Relaxed structures from a DFT study of SiH3N(CH3)2 adsorbed on Si-terminated NiSi2(111) precovered with 15.6 Si per nm²

They can include metastable forms and reference structures, such as a clean host or a free molecule. Learned potentials proposed many of the starting structures, and made any amorphous part.

A slab (Ni36Si90), relaxed in rev-vdW-DF2 with the first 54 atoms held:
126
Lattice="11.5344 0 0 -5.7672 9.9891 0 0 0 32.5" pbc="T T F"
Si 0 2.22 6
Si 3.845 2.22 6
Si 7.69 2.22 6
Si -1.922 5.55 6
Si 1.922 5.55 6
Si 5.767 5.55 6
Si -3.845 8.879 6
Si 0 8.879 6
Si 3.845 8.879 6
Ni 1.922 1.11 6.785
Ni 5.767 1.11 6.785
Ni 9.612 1.11 6.785
Ni 0 4.44 6.785
Ni 3.845 4.44 6.785
Ni 7.69 4.44 6.785
Ni -1.922 7.769 6.785
Ni 1.922 7.769 6.785
Ni 5.767 7.769 6.785
Si 0 0 7.57
Si 3.845 0 7.57
Si 7.69 0 7.57
Si -1.922 3.33 7.57
Si 1.922 3.33 7.57
Si 5.767 3.33 7.57
Si -3.845 6.659 7.57
Si 0 6.659 7.57
Si 3.845 6.659 7.57
Si 1.922 1.11 9.139
Si 5.767 1.11 9.139
Si 9.612 1.11 9.139
Si 0 4.44 9.139
Si 3.845 4.44 9.139
Si 7.69 4.44 9.139
Si -1.922 7.769 9.139
Si 1.922 7.769 9.139
Si 5.767 7.769 9.139
Ni 0 0 9.924
Ni 3.845 0 9.924
Ni 7.69 0 9.924
Ni -1.922 3.33 9.924
Ni 1.922 3.33 9.924
Ni 5.767 3.33 9.924
Ni -3.845 6.659 9.924
Ni 0 6.659 9.924
Ni 3.845 6.659 9.924
Si 0 2.22 10.709
Si 3.845 2.22 10.709
Si 7.69 2.22 10.709
Si -1.922 5.55 10.709
Si 1.922 5.55 10.709
Si 5.767 5.55 10.709
Si -3.845 8.879 10.709
Si 0 8.879 10.709
Si 3.845 8.879 10.709
Si -1.897 3.315 12.289
Si 1.949 3.314 12.289
Si 5.793 3.296 12.264
Si -3.812 6.64 12.277
Si 0.025 6.645 12.289
Si 3.859 6.639 12.275
Si -5.743 9.987 12.275
Si -1.88 9.984 12.263
Si 1.932 9.983 12.263
Ni 5.789 5.497 13.048
Ni -3.788 8.887 13.047
Ni 3.84 8.882 13.043
Ni 0.029 2.202 13.093
Ni 3.882 2.199 13.065
Ni 7.705 2.2 13.065
Ni -1.902 5.538 13.095
Ni 1.952 5.534 13.093
Ni 0.025 8.876 13.065
Si 5.791 7.756 13.647
Si 1.967 1.109 13.877
Si 5.796 1.093 13.899
Si 9.624 1.106 13.865
Si 0.026 4.425 13.893
Si 3.868 4.401 13.877
Si 7.718 4.403 13.87
Si -1.877 7.763 13.869
Si 1.932 7.761 13.865
Si 3.903 2.186 15.43
Si 7.722 2.188 15.428
Si 5.808 5.478 15.389
Si -3.763 8.88 15.389
Si 0.044 8.867 15.427
Si 3.853 8.875 15.382
Si 0.047 2.183 15.457
Si -1.888 5.529 15.458
Si 1.978 5.527 15.457
Ni 5.815 7.742 15.863
Ni 9.645 1.093 16.238
Ni 7.733 4.394 16.245
Ni 1.953 7.749 16.238
Ni -1.861 7.755 16.244
Ni 1.988 1.095 16.254
Ni 5.818 1.081 16.286
Ni 0.045 4.413 16.25
Ni 3.891 4.39 16.254
Si 3.996 6.692 16.773
Si 7.635 6.691 16.771
Si 5.815 9.842 16.774
Si -1.879 3.303 17.004
Si 1.966 3.304 17.016
Si 5.815 3.314 17.037
Si 0.045 6.635 17.003
Si -1.885 9.956 17.037
Si 1.984 9.953 17.027
Si 1.986 1.102 18.704
Si 5.798 1.092 18.69
Si 9.611 1.106 18.689
Si 0.029 4.421 18.675
Si 3.883 4.388 18.704
Si 7.711 4.395 18.694
Si -1.873 7.773 18.694
Si 1.926 7.773 18.689
Si 4.058 6.745 19.117
Si 7.531 6.751 19.116
Si 5.8 9.761 19.117
Si -1.898 3.308 19.633
Si 0.032 6.648 19.63
Si 1.935 9.982 19.649
Si 1.96 3.308 19.657
Si 5.804 3.28 19.666
Si -1.861 9.982 19.666
Si 5.794 7.754 20.45
